Calculated properties

| Formula | Symmetry | Functional | Energy relative to the ordered Pmmm structure [meV per atom] |
|---|---|---|---|
| Y$_{2}$ScInN$_{4}$ (yttrium scandium indium nitride) | Pmm2 | r2SCAN | -20.20 |
| Cs$_{4}$AuH$_{3}$ (cesium gold hydride) | Pmm2 | PET-OMat-S (machine-learned potential) | -0.001 |